First-principles data

## α-alumina, nitrogen-vacancy pair (N_O–V_Al), charge -3, C1 symmetry, atom: the defect's N, with 3 Al as neighbours
r²SCAN results
largest eigenvalue of the on-site force-constant matrix (all other atoms held fixed): 35.4 eV/Å²
self-force constant along the middle principal axis with the rest of the lattice frozen: 22.6 eV/Å²
on-site force constant along the softest direction (all other atoms fixed): 9.68 eV/Å²

## 2H-MoS2 [P63/mmc], O on S's site next to Ti on Mo's site, 2H polytype, at the measured lattice, charge -1, Cs symmetry, atom: the defect's O, with 1 Ti and 2 Mo as neighbours
r²SCAN results
largest eigenvalue of the on-site force-constant matrix (all other atoms held fixed): 15.9 eV/Å²
self-force constant along the middle principal axis with the rest of the lattice frozen: 12.9 eV/Å²
on-site force constant along the softest direction (all other atoms fixed): 11.8 eV/Å²

## m-hafnium oxide, aluminum-sulfur pair (Al_Hf–S_O), charge +3, at a 3-fold site of O, C1 symmetry, atom: the defect's S, with 2 O, 1 Al and 2 Hf as neighbours
r²SCAN results
largest eigenvalue of the on-site force-constant matrix (all other atoms held fixed): 39.5 eV/Å²
self-force constant along the middle principal axis with the rest of the lattice frozen: 30.9 eV/Å²
on-site force constant along the softest direction (all other atoms fixed): 18.9 eV/Å²

## rhombohedral lanthanum aluminate [R-3c, rhombohedral], nitrogen-silicon pair (N_O–Si_Al), charge +4, C1 symmetry, atom: the defect's Si, with 3 O and 1 N as neighbours
r²SCAN results
largest eigenvalue of the on-site force-constant matrix (all other atoms held fixed): 52.9 eV/Å²
self-force constant along the middle principal axis with the rest of the lattice frozen: 50.6 eV/Å²
on-site force constant along the softest direction (all other atoms fixed): 44.5 eV/Å²

## gallium nitride (GaN), boron-lithium pair (B_Ga–Liᵢ), charge +1, Cs symmetry, atom: the defect's B, with 4 N and 1 Li as neighbours
r²SCAN results
largest eigenvalue of the on-site force-constant matrix (all other atoms held fixed): 23.0 eV/Å²
self-force constant along the middle principal axis with the rest of the lattice frozen: 13.4 eV/Å²
on-site force constant along the softest direction (all other atoms fixed): 10.3 eV/Å²

## zinc blende SiGe, boron-phosphorus pair (B_Ge–P_Si), an ordered alloy, charge 0, C3v symmetry, atom: the defect's B, with 1 P and 3 Si as neighbours
r²SCAN results
largest eigenvalue of the on-site force-constant matrix (all other atoms held fixed): 11.7 eV/Å²
self-force constant along the middle principal axis with the rest of the lattice frozen: 11.7 eV/Å²
on-site force constant along the softest direction (all other atoms fixed): 9.11 eV/Å²

## cubic Y2O3 [Ia-3], interstitial H next to interstitial O, charge -1, C1 symmetry, atom: the defect's H, with 1 O and 3 Y as neighbours
r²SCAN results
largest eigenvalue of the on-site force-constant matrix (all other atoms held fixed): 26.5 eV/Å²
self-force constant along the middle principal axis with the rest of the lattice frozen: 10.4 eV/Å²
on-site force constant along the softest direction (all other atoms fixed): 1.89 eV/Å²
harmonic ZPE(H) − ZPE(D): 90 meV

## 4H-SiC [P63mc], Mg on Si's site, 4H polytype, charge +1, C3v symmetry, atom: the defect's Mg, with 4 C as neighbours
r²SCAN results
largest eigenvalue of the on-site force-constant matrix (all other atoms held fixed): 10.7 eV/Å²
self-force constant along the middle principal axis with the rest of the lattice frozen: 10.4 eV/Å²
on-site force constant along the softest direction (all other atoms fixed): 8.20 eV/Å²